Computed values

With DFT-LDA, we obtain for Cs2RbTaSe8 (space group I-42m, No. 121) a bulk modulus K of 23 GPa.

Calculations on BiSbSe3 (space group R3m, No. 160) with MACE-MPA-0+D3(BJ) (machine-learned potential) yield a bulk modulus K of 36 GPa.